DFT results

With r2SCAN + SOC, we obtain for electron transport in Li₂KAs (space group Pmmn) a maximum S²σ/τ at 300 K of 2.2 ×10¹⁰ W/(m K² s), a maximum S²σ/τ at 600 K of 6.0 ×10¹⁰ W/(m K² s) and a maximum S²σ/τ at 900 K of 11 ×10¹⁰ W/(m K² s).

With r2SCAN + SOC, we obtain for electron transport in defect chalcopyrite Al₂HgSe₄ a maximum PF/τ at 300 K with a Seebeck coefficient of at least 100 μV/K in magnitude of 1.9 ×10¹⁰ W/(m K² s), a maximum PF/τ at 600 K with a Seebeck coefficient of at least 100 μV/K in magnitude of 5.2 ×10¹⁰ W/(m K² s) and a maximum PF/τ at 900 K with a Seebeck coefficient of at least 100 μV/K in magnitude of 18 ×10¹⁰ W/(m K² s).